Simulation summary

## HfSe$_3$, 2D sheet
GGA-PBE results
formation energy: -1.1 eV/atom

## HgZn$_2$SeTe$_2$ in Imm2
HSE06@PBE results
calculated band gap: 1.1 eV